| formula | system | method | remark | non-dissociative adsorption energy (negative if bound) [eV] |
|---|---|---|---|---|
| amorphous SiO2 with 4.1 OH per nm² | HfCl4 adsorbed on a full inhibitor layer of trimethoxy(phenyl)silane (bound by SiPh(OMe)3 + H* → SiC8H11O2* + CH4O; 2.1 per nm²), less one molecule per cell,, 1.45 nm² cell | HSE06-D3(BJ)//r²SCAN+rVV10 | not checked against measurements; one patch of a glass that a learned potential made; the reference layer relaxed to a lower form; the slab has a lower form | -1.50 |